r2SCAN with HSE06 band edges run on 8H-SiC (P63mc), interstitial H, in the growth that favours it most finished: formation energy with Fermi level in mid gap = 2.62 eV
hybrid DFT (HSE06) run on Sr2ZnO2IBr (I4mm) finished: computed layer band gap = 3.29 eV
DFT (r2SCAN) run on Hf6C5O(131) (C2/m), outermost layer Hf6C5O, subsurface Hf6C5O finished: tensile surface stress averaged over directions = 2.9 N/m
DFT (r2SCAN) run on SrMnCuGe2 (I-4m2), (101) surface, ending in Mn over Ge finished: work function = 4.13 eV
r2SCAN+rVV10 with HSE06 band edges run on ScInSe2 (R3m), Ni at the Sc position (remark: further charges may be stable) finished: unpaired electrons (charge -1) = 2, unpaired electrons (charge -3) = 0.00
DFT (r2SCAN) run on YZr4O9(001) (P1), outermost layer YO, subsurface O, Zr and 2 O, from the bulk band edges finished: electron affinity = 3.00 eV
hybrid DFT (HSE06) run on BiIn2GaS6 (P21/m), (10-1) surface, ending in S (out of InS) over In (out of InS) and S, from the bulk band edges finished: electron affinity = 4.06 eV
hybrid DFT (HSE06) run on ferroelectric orthorhombic HfO2, Y at the Hf position (remark: the host may rearrange around Y_Hf(+1)) finished: transition level above valence band (+1/0) = 0.45 eV, transition level below conduction band (+1/0) = 5.64 eV
DFT (r2SCAN) run on Cu2IrO5(100) (C2/c), outermost layer O, subsurface Cu finished: work function = 6.06 eV
r2SCAN+rVV10 run on La6SnP4(100) (Cmcm), outermost layer La6SnP4, subsurface La6SnP4 finished: outer atoms move out from slab middle (P) = -0.11 Å, outer atoms move out from slab middle (Sn) = -0.34 Å
hybrid DFT (HSE06) run on orthorhombic KCdF3 (Pnma), (010) surface, ending in F over Cd, from the bulk band edges finished: electron affinity = 2.41 eV
DFT (r2SCAN) run on beta-Ta(110) (P-421m), outermost layer 2 Ta, subsurface 2 Ta and 4 Ta finished: outer atoms move out from slab middle (Ta) = -0.22 Å
r2SCAN+rVV10 run on YI3 (R-3), (0001) surface, ending in 3 I over 2 Y finished: cleavage energy = 12.1 meV/Å², tensile surface stress averaged over directions = 0.0 N/m
r2SCAN+rVV10 run on Sr2ZnAsP(010) (Cmc21), outermost layer Sr, subsurface P, from the bulk band edges finished: electron affinity = 1.67 eV
r2SCAN with HSE06 band edges run on HoAsO4 (I41/amd), As on Ho's site (remark: further charges may be stable) finished: emission width at 300 K (electron capture at charge +1) = 0.61 eV
hybrid DFT (HSE06) run on RuIn3 (P42/mnm), (001) surface, ending in half a plane of In over In, from the bulk band edges finished: ionization potential = 3.98 eV